* pristine α-Al<sub>2</sub>O<sub>3</sub>(1-102), surface Al atom (bonded to 5 O, and to O of the adsorbate; 0.2 Å below the adsorbate-free surface's top heavy atom; one of 2 alike) beside reacted acetic acid (split into C2H3O2 (on Al) and H (on O)), surface coverage 0.82 nm⁻²: r2SCAN on r2SCAN+rVV10 geometries (remark: other products may be lower) Bader atomic charge q(Al) in the electronic ground state 2.52 e, QTAIM charge of Al in the presence of the core hole, including the hole's charge 2.96 e, initial-state Al 2p3/2 CLS range over like atoms (max − min) 0.25 eV
* uncovered (111) face of aluminum, surface Al atom (bonded to 2 Al, and to 2 C and 2 Co of the adsorbate; 1.8 Å above the adsorbate-free surface's top heavy atom) beside reacted dicobalt hexacarbonyl tert-butylacetylene (rearranged), surface coverage 0.91 nm⁻²: r2SCAN on r2SCAN+rVV10 geometries (remark: other products may be lower) Bader atomic charge q(Al) in the electronic ground state 0.90 e, QTAIM charge of Al in the presence of the core hole, including the hole's charge 0.18 e